Calculated properties

Within harmonic transition-state theory on optB88-vdW//rev-vdW-DF2, O3(a) → O2(a) + O(a) on Ru(10-15) precovered with 1.2 2,4-dimethylpentadienyl/nm² (1.69 nm² cell, dmpd: 2,4-dimethylpentadienyl) (remark: the same calculation in rev-vdW-DF2 missed its lab check on clean surfaces' barriers; no saddle was found on the path) is found to have a common logarithm of the reaction probability per surface collision from the gas phase at 300 °C, layer blocking not included of 0.0.
N2H4* → NH2NH* + H* on Ir(111) with 2.5 Me-amd per nm² (1.61 nm² cell, Me-amd: N,N'-dimethylacetamidinate) was studied in harmonic transition-state theory on optB88-vdW//rev-vdW-DF2 (remark: the same calculation in rev-vdW-DF2 missed its lab check on clean surfaces' barriers; any barrier to entering the layer is left out), where its common logarithm of the reaction probability per surface collision from the gas phase at 300 °C, layer blocking not included equals -0.1.